Calculated properties

PBEsol on HSE06 geometries predicts that a pair made of N at the O position and C at the O position in α-Al2O3 [R-3c] (charge +2, spin 1/2, about C1 symmetry, nucleus: Al with 5 O at 1.82 to 2.01 Å and 1 N at 2.25 Å, 3.17 Å from the atom with the most spin) has a ²⁷Al CQ of 4.19 MHz and an atomic spin population (Voronoi partitioning) of 0.017 electrons.